| formula | space group | case | theory | remark | result |
|---|---|---|---|---|---|
| Nb | Im-3m | V on Nb's site at the 1/2⟨111⟩ edge dislocation, Burgers vector 1/2⟨111⟩, line along ⟨112⟩, glide plane (110), one defect per 8.0 Å of line | RPBE on PBEsol geometries | the same calculation in r2SCAN missed its lab check in other metals | segregation energy to the dislocation, sign chosen so that positive means attraction 0.43 eV |
| Si | Fd-3m | interstitial As at the 90° Shockley partial, Burgers vector 1/6⟨112⟩, line along ⟨110⟩, glide plane (111), core structure: glide set, with the single-period reconstruction, one defect per 15.4 Å of line | HSE06 on r2SCAN geometries | the same calculation in r2SCAN missed its lab check; the clean core has a lower form, which was corrected for | segregation energy to the dislocation with EF at VBM + 0.1 eV, sign chosen so that positive means attraction 1.90 eV; segregation energy to the dislocation with EF at VBM + 0.98 eV, sign chosen so that positive means attraction 2.65 eV |
| InP | F-43m | P vacancy at the In core of the 60° perfect dislocation, Burgers vector 1/2⟨110⟩, line along ⟨110⟩, glide plane (111), core structure: glide set, with a 5/7 ring and a single period, one defect per 16.7 Å of line | r2SCAN meta-GGA | this method missed its lab check in Si; includes the potential of a charged line, which depends on the cell | segregation energy to the dislocation with EF at VBM + 0.22 eV, sign chosen so that positive means attraction 1.04 eV; segregation energy to the dislocation with EF at VBM + 0.89 eV, sign chosen so that positive means attraction 1.69 eV |
| GaN | P63mc | Cu interstitial at a perfect basal screw dislocation, Burgers vector 1/3⟨11-20⟩, line along ⟨11-20⟩, core structure: shuffle set, in the middle of a six-membered ring, one defect per 12.7 Å of line | HSE06 on r2SCAN geometries | the same calculation in r2SCAN missed its lab check in Si; the core shifts or is rebuilt, so it depends on the defects' spacing | segregation energy to the dislocation with EF at VBM + 0.16 eV, sign chosen so that positive means attraction 2.45 eV; segregation energy to the dislocation with EF at VBM + 2.98 eV, sign chosen so that positive means attraction 2.50 eV |
| SiC | F-43m | C-site N in the core of the 30° C-core Shockley partial, Burgers vector 1/6⟨112⟩, line along ⟨110⟩, glide plane (111), core structure: glide set, with its core atoms paired along the line, one defect per 12.3 Å of line | HSE06 on r2SCAN geometries | the same calculation in r2SCAN missed its lab check in Si | Eb to the dislocation (Eb > 0 attractive), EF at midgap, q_core = 0, q_bulk = +1 0.82 eV; defect–dislocation binding energy for q = +1, positive for attraction 0.40 eV |
| Pt | Fm-3m | Sn on Pt's site at the 1/2⟨110⟩ 60° dislocation, Burgers vector 1/2⟨110⟩, line along ⟨110⟩, glide plane (111), one defect per 8.3 Å of line | r2SCAN on PBEsol geometries | this method missed its lab check in other metals | segregation energy to the dislocation, sign chosen so that positive means attraction 0.48 eV |
| GaAs | F-43m | substitutional Ti on the Ga site at the As-core 90° Shockley partial, Burgers vector 1/6⟨112⟩, line along ⟨110⟩, glide plane (111), core structure: glide set, with the double-period reconstruction, one defect per 16.0 Å of line | dielectric-dependent r2SCAN hybrid on r2SCAN geometries | the same calculation in r2SCAN missed its lab check in Si; includes the potential of a charged line, which depends on the cell | Eb to the dislocation (Eb > 0 attractive), EF at midgap, q_core = -1, q_bulk = 0 0.91 eV |
| GaSb | F-43m | substitutional Mg on the Ga site at the Sb-core 90° Shockley partial, Burgers vector 1/6⟨112⟩, line along ⟨110⟩, glide plane (111), core structure: glide set, with the double-period reconstruction, one defect per 17.3 Å of line | r2SCAN meta-GGA | this method missed its lab check in Si; includes the potential of a charged line, which depends on the cell | defect–dislocation binding energy for q = -1, positive for attraction 0.62 eV |